DFT results

At the DFT-HSE06 level, VPtGa [I4mm, no. 107] shows an average DOS within approximately ±0.4 eV of the Fermi level of 0.584 states/eV per atom.